harmonic transition-state theory on RPBE//rev-vdW-DF2 run on N2H4* → NH2NH* + H* step on ruthenium(10-15) carrying 1.2 preadsorbed 1,3-cyclohexadiene (chd) molecules per nm², 1.69 nm² cell, chd: 1,3-cyclohexadiene (remark: any barrier to entering the layer is left out) finished: log10 of the reactive sticking coefficient at 300 °C, neglecting site blocking by the layer = -4.8
HSE06 on r2SCAN geometries run on a-In-Zn-O (cation ratio In:Zn = 5:1), In atom (bonded to 6 O; 3.66 Å from the defect) at interstitial H (charge +1; as a hydroxyl; nearest metals Zn at 2.4 Å, In at 2.6 Å, In at 2.7 Å, In at 3.0 Å and In at 3.1 Å) (remark: such values missed their lab check, which had only other elements; a learned potential made the glass) finished: quadrupole coupling constant C_Q of ¹¹⁵In = -313 MHz
HSE06 on r2SCAN geometries run on amorphous In-Ga oxide (In:Ga = 2:1), In atom (with a share of the trapped electrons; neighbours O at 2.16, 2.21, 2.39 and 2.52 Å; nearest metal In at 3.09 Å; 2.83 Å from the defect) at interstitial H (charge -1; as a hydroxyl; nearest metals In at 2.5 Å, Ga at 2.7 Å, In at 2.8 Å, In at 2.8 Å and Ga at 2.9 Å) (remark: such values missed their lab check, which had only other elements; a learned potential made the glass; it may ionize in a larger cell; metals trap two of the electrons, and in HSE06 such forms are almost never as stable as charge +1; includes a lasting rearrangement of the glass) finished: quadrupole coupling constant C_Q of ¹¹⁵In = -331 MHz, quadrupolar asymmetry = 0.44
rev-vdW-DF2 with HSE06 band edges run on ordered Ga0.125Al0.875N [#8], Sc(Ga), ordered alloy, chemical potentials referenced to the elemental phases (remark: not checked against measurements) finished: formation energy (E_F = E_g/2) = -1.73 eV, equilibrium charge state for a mid-gap Fermi level = 0.00 e
rev-vdW-DF2 run on an antiparallel bilayer of GaSe-type AlSe on ZrS2 in AbC BaaB stacking, sites lettered from the bottom, anions in capitals, strained to a common lattice (remark: not checked against measurements) finished: energy of the valence band top measured from the vacuum level above = -6.046 eV, conduction band edge with respect to the vacuum level above the slab = -5.404 eV
RPBE on r2SCAN geometries run on Ni2Si [Pnma], Nb migration by the vacancy mechanism, on Ni's site, paired with a vacancy of Ni, axes b < a < c, rich limits set by the pure elements or spontaneous vacancies, ignoring other compounds (remark: the same calculation in r2SCAN missed its lab check; diffusion in real samples may be far faster) finished: activation energy of diffusion with equilibrium vacancies, Ni-rich = 2.55 eV, activation energy of diffusion with equilibrium vacancies, Si-rich = 1.78 eV
rev-vdW-DF2 run on the reaction AlH(CH3)2* + RuF5* → AlH(CH3)2F* + RuF4* on Al/Ru-terminated RuAl(110) (remark: this method puts whole depositions too far uphill) finished: reaction energy at infinite separation of the adsorbed species = -1.01 eV
ωB97M-V/SMD//B3LYP-D4 run on Zr-O bond breaking by HF(aq) in ZrO2 modeled as a Zr(OH)F2-OZr(OH)3 cluster, 3 additional explicit waters, etchant concentration 1 mol/L, via initial coordination of the entering group to the metal (remark: this method missed its lab check; the change with temperature is unreliable; the metal has fewer neighbors than in many solids, so may react far more easily than its film; the metal may hold too few waters; ωB97M-V's barriers on metals are below measured ones; forms with a further bridge, which can be much lower, were left out) finished: Gibbs free energy barrier at 80 °C (largest rise from the reactants or any preceding minimum) = 53.6 kJ/mol, log10 of the per-bond transition state theory rate in s⁻¹ at 80 °C in 1 M etchant = 4.9
ωB97X-D3(BJ) run on gaseous MoH3Cl finished: molecular dipole moment = 1.00 D
r2SCAN on r2SCAN+rVV10 geometries run on bare (0001) β-Si3N4, surface Si atom (bonded to 3 N, and to N of the adsorbate; 0.2 Å below the adsorbate-free surface's top heavy atom; one of 2 alike) beside reacted SiH(NMe2)3 (split into C6H18N3Si (on N and Si) and H (on N)), surface concentration Γ = 0.67 nm⁻² (remark: the surface is metastable, as it has a lower form; other products may be lower) finished: initial-state Bader charge of Si (no core hole) = 3.05 e, Q_Bader of Si (final state, incl. core-hole charge) = 2.92 e, initial-state Si 2p3/2 CLS range over like atoms (max − min) = 0.10 eV
r2SCAN with semicore states run on a-In-Zn-O (cation ratio In:Zn = 2:1), In atom (bonded to 5 O at 2.08 to 2.19 Å), pristine, quenched model 5 (remark: such values missed their lab check, which had only other elements; a learned potential made the glass; the sign means little, as η is near 1) finished: quadrupole coupling constant C_Q of ¹¹⁵In = 175 MHz
r2SCAN meta-GGA run on Ta2N [#162], V_N–Ar complex, Ar at V_N, lowest-energy of the inequivalent N sites, CN = 4 Ta + 2 N, off-lattice displacement of host Ta finished: Bader charge on Ar = -0.44 e, volume of the Ar atom's Bader basin = 14.1 Å^3
DFT (PBEsol) run on Ta_1 on Ir(100) (remark: the same calculation in r2SCAN+rVV10 missed its lab check on metal adatoms) finished: adsorption energy referenced to the isolated gas-phase atom (negative if bound) = -9.914 eV
harmonic transition-state theory on optB88-vdW//rev-vdW-DF2 run on MoO2Br2* dissociation to MoOBr2* + O* on CO/Mo(110) with 10.7 CO species/nm², surface cell area 1.12 nm² (remark: the same calculation in rev-vdW-DF2 missed its lab check on clean surfaces' barriers; the saddle has no imaginary mode on a rigid slab; any barrier to entering the layer is left out; may be too fast, as any rise to the separated fragments isn't counted; further bonds break past the saddle) finished: log10 of the reactive sticking coefficient at 300 °C, neglecting site blocking by the layer = -2.7
harmonic transition-state theory on rev-vdW-DF2 run on the reaction Si3H8* → SiH3SiHSiH3* + H* on Ni/Si-terminated NiSi(111) precovered with 1.9 (Cp) per nm², 1.54 nm² cell (remark: this method missed its lab check on clean surfaces' barriers; the saddle has no imaginary mode on a rigid slab; getting through the layer probably has a higher barrier) finished: base-10 logarithm of the forward reaction rate constant in s⁻¹ at 200 °C = 11.7, base-10 logarithm of the forward reaction rate constant in s⁻¹ at 300 °C = 11.6, base-10 logarithm of the forward reaction rate constant in s⁻¹ at 400 °C = 11.6, log10 of the reverse rate constant in s⁻¹ at 300 °C, per site at unit coverages = 0.1, log10 of the reactive sticking coefficient at 300 °C, neglecting site blocking by the layer = -0.4
DD-PBE0 on HSE06 geometries run on rutile (TiO2), Mn(Ti), charge +1, spin 2, about C1 symmetry, nucleus: Ti with 6 O at 1.91 to 2.07 Å, 2.92 Å from the atom with the most spin, mean of 2 alike (remark: hardly checked against measurements for such a metal; a lower, rearranged state exists) finished: ⁴⁷Ti isotropic hyperfine coupling constant = -1.62 MHz, dipolar hyperfine constant T for ⁴⁷Ti (A∥ = a_iso + 2T) = -0.22 MHz